DFT results

- substitutional Cu on Ni sites at the NiAl(110)/3C-SiC(111) interface (Si-terminated SiC), one solute atom per 1.16 nm², matched at 10:14 surface cells, rotated by 10.9°, SiC strained by 1.4% and -0.6%: r2SCAN (remark: not checked against measurements; an idealized interface, with no sites tried inside the SiC; includes a transfer of charge that parted faces wouldn't have) surface segregation energy from a substitutional site in bulk NiAl to the SiC fracture surface (negative if favorable) 0.78 eV
- Ti replacing Ni at the coincidence heterointerface of NiAl(110) and the Ta-terminated (0001) face of WC-prototype TaN, one solute atom per 1.51 nm², matched at 13:20 surface cells, rotated by 16.1°, TaN strained by 1.5% and -0.6%: r2SCAN (remark: not checked against measurements; an idealized interface, with no sites tried inside the TaN; the host has moments that may be an artifact; the conductor would break within itself first) surface segregation energy from a substitutional site in bulk NiAl to the TaN fracture surface (negative if favorable) -1.26 eV